{"formula": "GaF3(01-12) at its sixfold site", "case": "ligand transfer F* + SiHCl(CH3)2 → Cl* + SiHF(CH3)2, which hands Cl to a top Ga atom (originally bonded to 6 F), 2.01 nm² cell", "xc": "RPBE//r2SCAN+rVV10", "remark": "not checked against measurements", "energy of the most strongly bound state found (relative to the separated reactants) [eV]": -0.82, "reaction energy (from the most strongly bound state found to the separated products) [eV]": 0.36}
{"formula": "fluorinated β-Ga2O3(010), with 11.6 F per nm²", "case": "ligand transfer F* + AlCl(CH3)2 → Cl* + AlF(CH3)2, which hands Cl to a top Ga atom (originally bonded to 3 F and 2 O), 1.37 nm² cell", "xc": "r2SCAN+rVV10", "remark": "not checked against measurements; the surface is metastable, as it has a lower form", "energy of the most strongly bound state found (relative to the separated reactants) [eV]": -3.23}
{"formula": "InF3(01-12) slab", "case": "ligand transfer F* + SiCl3(CH3) → Cl* + SiFCl2(CH3), which hands Cl to a top In atom (originally bonded to 6 F), 1.17 nm² surface cell", "xc": "RPBE//r2SCAN+rVV10", "remark": "not checked against measurements", "energy of the most strongly bound state found (relative to the separated reactants) [eV]": -0.26, "reaction energy (from the most strongly bound state found to the separated products) [eV]": -0.40}
{"formula": "amorphous AlOF", "case": "ligand transfer F* + Al(C2H5)3 → C2H5* + AlF(C2H5)2, which hands C2H5 to a top Al atom (originally bonded to 4 F and 2 O), 1.39 nm² surface cell", "xc": "r2SCAN+rVV10", "remark": "not checked against measurements; one site of one small amorphous model; the starting site has a lower form", "energy of the most strongly bound state found (relative to the separated reactants) [eV]": -2.27, "reaction energy (from the most strongly bound state found to the separated products) [eV]": 2.06}